Calculated properties

PBEsol ΔSCF on r²SCAN+rVV10 geometries gives an F atom (bonded to C, and to Hf of the surface) of intact adsorbed hexafluoroacetylacetone (enol) on HfO2(001) (monoclinic, hydroxylated, bridging OH at 7.6 nm⁻²) (coverage = 0.95/nm2) (remark: its lab check passed, but had no case like this; at best metastable, as a reacted form is lower) a BE(F 1s) relative to E_vac of the surface prior to adsorption (single-line experimental calibration) of 693.48 eV.